First-principles data

| Formula | Space group | Functional | Interband ε2 at 3 eV | Interband ε2 at 5 eV |
|---|---|---|---|---|
| CoPd6Cu | Fm-3m | r2SCAN | 10 | 5.4 |